Calculated properties

RPBE on rescaled rev-vdW-DF2 geometries gives a layer of atomic F on the (111) facet of Mo (5.8 F atoms/nm²) (remark: the same calculation in rev-vdW-DF2 missed its lab check on pure metals; metastable, as a structure with another adatom moved lies lower) a layer adsorption energy per F atom, referenced to HF(g) minus ½ H2(g), exothermic negative of -1.32 eV.